amorphous In-Ga-Zn-O (In:Ga:Zn = 3:1:2), H atom (neighbours In at 1.98 Å (which has 4 O), In at 2.08 Å (5 O); nearest O at 2.53 and 2.58 Å) at an O vacancy with one H 3.3 Å away (charge -1; as H on metal; the missing O was bonded to 3 In and 1 Zn; the metals nearest to the vacant site are In at 1.7 Å, In at 2.1 Å, In at 2.5 Å, In at 2.7 Å and Zn at 3.7 Å) by r2SCAN meta-GGA (remark: such values missed their lab check, which had only other elements; a learned potential made the glass; it may ionize in a larger cell; metals trap two of the electrons, and in HSE06 such forms are almost never as stable as charge +1) → ²H QCC (C_Q) 0.037 MHz, asymmetry ηQ of the quadrupole coupling tensor 0.13